DFT results

r2SCAN gives Ba replacing Si (BaSi) in hafnon (hafnium orthosilicate) a minimum Ba–O interatomic distance in charge state 0 of 2.27 Å, a Δr(Ba) from the lattice site, q = 0 of 0.87 Å, a minimum Ba–O interatomic distance in charge state -1 of 2.12 Å, a Δr(Ba) from the lattice site, q = -1 of 0.90 Å, a minimum Ba–O interatomic distance in charge state -2 of 2.27 Å and a Δr(Ba) from the lattice site, q = -2 of 0.80 Å.
HSE06 predicts that Ba on Nb's site in B-Nb2O5 (C2/c) has a minimum Ba–O interatomic distance in charge state -1 of 2.44 Å, a Δr(Ba) from the lattice site, q = -1 of 0.56 Å, a minimum Ba–O interatomic distance in charge state -3 of 2.44 Å and a Δr(Ba) from the lattice site, q = -3 of 0.50 Å.